First-principles data

crystal & case & theory & remark & core-level C 1s binding-energy shift (relative to C bonded to 3 H and C in gaseous Hf(NEt2)4) [eV] \\
\hline
α-cristobalite SiO₂(101) surface with 4.9 single silanol groups per nm² & C atom (in C16H41HfN4; bonded to 3 H and C; 3.0 Å above the adsorbate-free surface's top heavy atom; one of 7 alike) of reacted Hf(NEt2)4 (turned into C16H41HfN4 (with H from the slab, on O)), coverage 0.61 per nm² & PBEsol ΔSCF on r²SCAN+rVV10 geometries & not checked against measurements; other products may be lower & -0.20 \\